{"compound": "Cu₂HfP₂", "space_group": "P3̄m1", "method": "GGA-PBEsol", "lowest optical phonon at the zone centre (negative if imaginary) [cm⁻¹]": 114.3}
{"compound": "ScSbS", "space_group": "P4/nmm", "method": "WC", "density of states within about 0.2 eV of the Fermi level [states/eV per atom]": 0.112}
{"compound": "alpha-CuGaO₂", "system": "uniaxially strained by +1.5% along [112̄0]", "method": "AM05", "remark": "doubtful", "hole mass (harmonic mean over directions) [m_e]": 1.104}
{"compound": "Ca₃Ag₂Ga", "space_group": "P4/mmm", "system": "biaxially strained by +1% in the (100) plane", "method": "HSE", "density of states within about 0.2 eV of the Fermi level [states/eV per atom]": 0.561, "energy relative to the unstrained cell [meV/atom]": 1.056, "mean in-plane stress, positive in tension [GPa]": 0.684}
{"compound": "HfTa₂W₈", "space_group": "C2/m", "method": "SOGGA11", "remark": "doubtful: it includes the strain energy of another functional's geometry", "energy of formation [eV per atom]": 0.0}
{"compound": "CePt₄In", "space_group": "F4̄3m", "system": "biaxially strained by +1% in the (001) plane", "method": "rev-vdW-DF2", "remark": "doubtful: the smearing may have much effect on the result", "density of states within about 0.2 eV of the Fermi level [states/eV per atom]": 1.081}
{"compound": "VCu₇", "space_group": "Fm3̄m", "method": "PBEsol+SOC", "net moment [μB per atom]": 0.4}
{"compound": "PbF₄", "space_group": "C2/c", "method": "DFT-LDA", "mean electron mass [electron masses]": 0.42}
{"compound": "LiTiIrSn", "space_group": "F-43m", "method": "GGA-PBEsol", "hole mass (harmonic mean over directions) [m_e]": 0.810, "shear modulus (Hill average) [GPa]": 73.67, "Young's modulus (Hill average) [GPa]": 191.3, "elastic constant C11 [GPa]": 218.9, "elastic constant C12 [GPa]": 127.7}
{"compound": "Mn₂Co₄AlSn", "space_group": "R3̄m", "system": "same cell size and shape as Mn₂Co₄AlGe", "method": "r²SCAN", "mean distance to the nearest neighbour [Å]": 2.380, "mean distance from the Sn site to its 8 nearest neighbours [Å]": 2.488}
{"compound": "SbGaO3", "space_group": "Pnma", "method": "sX-LDA", "onset of strong absorption (10 per μm) [eV]": 3.643, "reflectance at 589 nm [%]": 18.36, "refractive index at 589 nm": 2.500, "extinction coefficient at 589 nm": 0.000, "refractive index at 193 nm": 2.827, "extinction coefficient at 193 nm": 1.503}
{"compound": "WMoIrCu", "space_group": "Pmm2", "system": "uniaxially strained by +2% along [010]", "method": "r²SCAN", "volume [Å³ per atom]": 14}
{"compound": "MnGeF₄", "space_group": "R3̄m", "method": "PBEsol+SOC", "computed band gap [eV]": 2.5}
{"compound": "Hf₃Sn", "space_group": "Pm3̄n", "method": "rSCAN", "volume [Å³ per atom]": 22}
{"compound": "Ti₅Fe", "space_group": "Cmmm", "method": "GGA-PBEsol", "bulk modulus [GPa]": 135}
{"compound": "Ba₂Au₄InSi₃", "space_group": "P4̄m2", "method": "DFT-LDA", "energy of formation [eV per atom]": -0.5}